First-principles data

We ran DFT-r2SCAN on Cu2HfTe2Se [C2/m] and found that its m_h* along b is 0.15 m_e, its effective hole mass along the crystallographic c axis is 1.1 m_e and its m_h* (⊥ bc plane) is 1.7 m_e. We ran DFT-r2SCAN on Pt8ZnB2 [C2/m] and found that its shortest Pt–B distance is 2.05 Å and its shortest Pt–Zn distance is 2.65 Å. We ran r2SCAN+rVV10 on Ag2HgSn2Br6 [P-1] and found that its shortest Ag–Br distance is 2.63 Å, its shortest Sn–Br distance is 2.73 Å and its shortest Ag–Hg distance is 2.91 Å. When Cs2SO3 [P-3m1] is calculated with DFT-r2SCAN, the electron effective mass m* is 1.40 m_e. We ran DFT-r2SCAN on Au2PbBi [Amm2] and found that its interband part of Im ε(ω) at a photon energy of 3 eV is 13 and its interband part of Im ε(ω) at a photon energy of 5 eV is 4.8. We ran DFT-r2SCAN on LaNiRhSbAs [P4/nmm] and found that its As 4s orbital occupancy per atom is 1.6, its As 4s-band center vs. E_F (occupied states) is -11.51 eV, its As 4p orbital occupancy per atom is 3.6 and its As 4p-band center vs. E_F (occupied states) is -3.97 eV. We ran DFT-r2SCAN on Ti2Co2Au [P4/mbm] and found that its Ti 3d orbital occupancy per atom is 3.0, its Ti 3d-band center vs. E_F (occupied states) is -2.04 eV, its Co 3d orbital occupancy per atom is 7.9, its Co 3d-band center vs. E_F (occupied states) is -1.86 eV, its Au 5d orbital occupancy per atom is 9.6 and its Au 5d-band center vs. E_F (occupied states) is -5.21 eV. We ran r2SCAN+U on Nb3Mo(PO4)6 [R3] and found that its stiffness matrix element C15 is -1.6 GPa. When the 193Ir nuclear gamma resonance (NGR) spectrum of La2IrCu [Amm2] is calculated with DFT-r2SCAN, the Ir isomer shift δ (vs. Ir metal) is 2.27 mm/s. When NaCu2RuCl8 [P-1] is calculated with r2SCAN+U+rVV10, the formation energy from the elements is -0.93 eV atom⁻¹. We ran DFT-r2SCAN on V15Rh [Pm-3m] and found that its zz component of the Rh electric-field-gradient tensor in its principal axis system is 0.00 ×10²¹ V/m². We ran DFT-r2SCAN on Sc2MgHg [Fm-3m] and found that its Sc spin moment magnitude (with SOC) is 0.20 μ_B. We ran DFT-r2SCAN on CaMgAl [Amm2] and found that its shear modulus μ is 33.1 GPa, its Young's modulus (Y) is 79.2 GPa, its Poisson's ratio σ is 0.19, its mass density is 2.08 g cm⁻³, its bulk modulus under hydrostatic loading is 43.2 GPa and its universal anisotropy factor A_U is 0.05. When Cs2MnNpO6 [I4/mmm] is calculated with r2SCAN+U, the atomic volume is 17.5 Å³ per atom. When CsCr5Se8 [C2/m] is calculated with DFT-r2SCAN, the shear modulus μ is 32.2 GPa, the Young's modulus (Y) is 80.2 GPa, the Poisson's ratio σ is 0.25, the mass density is 5.42 g cm⁻³, the bulk modulus under hydrostatic loading is 51.0 GPa and the universal anisotropy factor A_U is 0.43. We ran DFT-r2SCAN on NiRh2InC [P4/mmm] and found that its atomic volume is 12.9 Å³ per atom. We ran DFT-r2SCAN on Ac2VN3 [C2/c] and found that its formation energy from the elements is -1.35 eV atom⁻¹. We ran DFT-r2SCAN on BaPd6Ge4 [P-6m2] and found that its CIE 1976 lightness is 74, its CIELAB a* is 3, its CIELAB b* is 0.00 and its colour coordinate C* (CIELAB) is 3. We ran DFT-r2SCAN on La2Ni3Al5 [Ibam] and found that its magnetisation μ_0M is 0.010 T and its spin polarisation P(E_F) is -2 %. When CuZn2TeO6 [P21/c] is calculated with DFT-r2SCAN, the Cu spin moment magnitude (with SOC) is 0.66 μ_B. When Ba2Sr4Bi3O2 [I4/mmm] is calculated with r2SCAN+rVV10, the modulus of the strontium nuclear quadrupole coupling e²Qq/h is 59.6 MHz, the frequency of the uppermost Sr NQR line is 9.84 MHz, the zz component of the O electric-field-gradient tensor in its principal axis system is -0.94 ×10²¹ V/m², the EFG asymmetry (O) is 0.00, the modulus of the oxygen nuclear quadrupole coupling e²Qq/h is 0.583 MHz and the frequency of the uppermost O NQR line is 0.175 MHz. When Nb2Cr3Al [R-3m] is calculated with DFT-r2SCAN, the average volume of niobium atoms by Bader partitioning is 15.7 Å³, the average volume of chromium atoms by Bader partitioning is 14.8 Å³ and the average volume of aluminum atoms by Bader partitioning is 8.8 Å³. We ran DFT-r2SCAN on Sr2CuAuAs2 [P-6m2] and found that its modulus of the copper nuclear quadrupole coupling e²Qq/h is 46.9 MHz and its frequency of the uppermost Cu NQR line is 23.4 MHz. We ran DFT-r2SCAN on ScPt2In7 [I4/mmm] and found that its theoretical VBM–CBM gap is 0.00 eV. We ran DFT-r2SCAN on Hf2Cu2Zn15 [R-3m] and found that its electronic density of states N(E_F) with SO coupling is 0.25 per eV per atom and its cohesive energy per atom with spin-orbit coupling (SOC) is 2.33 eV atom⁻¹. We ran DFT-r2SCAN on Fe (iron) [Cmcm] and found that its Fe 3d orbital occupancy per atom is 6.7 and its Fe 3d-band center vs. E_F (occupied states) is -2.70 eV. We ran r2SCAN+rVV10 on Ac2SnAt2 [R-3m] and found that its electron DOS effective mass is 2.1 m_e, its N_C (300 K) is 7.5e+19 cm^-3, its ΔE to next CB is 1.61 eV, its hole mass is 1.4 m_e, its hole DOS mass m_dh is 3.7 m_e and its valence-band effective DOS at 300 K is 1.8e+20 cm^-3. When Mg7Ga2 [P-31m] is calculated with DFT-r2SCAN, the volume-specific absorption cross-section σ_abs/V of a small sphere in H₂O (400–700 nm) is 5.0 μm²/μm³ and the volume-specific absorption cross-section σ_abs/V of a small sphere in H₂O (700–1350 nm) is 1.4 μm²/μm³. When Cs2MgCd2Te4 [C2/m] is calculated with r2SCAN+rVV10, the electron effective mass along b is 0.24 m_e, the conduction-band effective mass at 4° from the c axis is 1.1 m_e and the electron effective mass at 4° from the normal to the bc plane is 2.7 m_e. We ran DFT-r2SCAN on La9In3C2 [P-3m1] and found that its La 5d contribution to N(E_F) in states per eV per La atom is 0.66, its La 4f contribution to N(E_F) in states per eV per La atom is 0.056, its In 5s contribution to N(E_F) in states per eV per In atom is 0.002, its In 5p contribution to N(E_F) in states per eV per In atom is 0.18 and its C 2p contribution to N(E_F) in states per eV per C atom is 0.048. We ran DFT-r2SCAN on PtCu2Au6 [C2/m] and found that its Pt 5d contribution to N(E_F) in states per eV per Pt atom is 0.43, its Cu 3d contribution to N(E_F) in states per eV per Cu atom is 0.11 and its Au 5d contribution to N(E_F) in states per eV per Au atom is 0.098. We ran r2SCAN+rVV10 on CsNpSe2 [P63/mmc] and found that its width of the fully spin-polarized energy window below the VBM is 1.85 eV and its opposite-spin conduction band edge above the CBM is 0.42 eV.